Task: estimate the HSE result for an Au_{Si}-Ga_{Si} pair in c-Si (charge +1, spin 1/2, about Cs symmetry, nucleus: Au with 3 Si at 2.42 to 2.44 Å and 1 Ga at 2.64 Å, part of the defect, 2.42 Å from the atom with the most spin) (remark: transition-metal guests' couplings missed their lab check).
Answer: isotropic ¹⁹⁷Au hyperfine coupling a -46.5 MHz and axial ¹⁹⁷Au hyperfine coupling b (A∥ = a + 2b) 17.1 MHz